DFT results

compound; symmetry; case; functional; result
CaYPd5Ge2; P4/mmm; H_{i}^0 center, 36-atom cell; HSE; electronic density of states near the Fermi level (within about 0.4 eV) 0.359 states/eV per atom
KBa3Nb4O12; P4/mmm; -; SG4; electronic density of states near the Fermi level (within about 0.4 eV) 0.227 states/eV per atom
Mg2Sc2Ir4B; I4/mmm; -; SOGGA11; electronic density of states near the Fermi level (within about 0.4 eV) 0.279 states/eV per atom
Y2AuZn7; P-4m2; -; r²SCAN; electronic density of states near the Fermi level (within about 0.4 eV) 0.496 states/eV per atom
Ir6Pt4NiPd; P-1; -; LDA; electronic density of states near the Fermi level (within about 0.4 eV) 1.311 states/eV per atom
Pt3Al; Pm-3m; -; HSE; electronic density of states near the Fermi level (within about 0.4 eV) 0.502 states/eV per atom
Hf2TaS3Se3; P3m1; -; HISS; electronic density of states near the Fermi level (within about 0.4 eV) 0.205 states/eV per atom
Sc2Nb2Fe2Si3Ge; Cm; -; r²SCAN; "electronic density of states near the Fermi level (within about 0.4 eV) 0.711 states/eV per atom; ScNbFeSi2–ScNbFeGe2 mixing energy (C2/m endmembers as reference) 33.12 meV per atom"
MnWN2; P6_3/mmc; -; HSE; "electronic density of states near the Fermi level (within about 0.4 eV) 0.106 states/eV per atom; spin polarization near the Fermi level 14.91 %; maximum spin magnetic moment on a single atom 4.104 μB"
LaAlGe; P63/mmc; -; HSE; electronic density of states near the Fermi level (within about 0.4 eV) 0.314 states/eV per atom
PtAuB2; F222; -; HSE; electronic density of states near the Fermi level (within about 0.4 eV) 0.231 states/eV per atom
Zr2Ta2WC5; C2/m; B_{C} center (next to 3 Ta and 3 Zr), 1 in 15; GGA-PBEsol; electronic density of states near the Fermi level (within about 0.4 eV) 0.276 states/eV per atom